Computed values

* TaMoB2 [Amm2]: r2SCAN magnetic moment 0.00 μB/atom
* PtAuInBi [Pmm2]: r2SCAN magnetic moment 0.00 μB/atom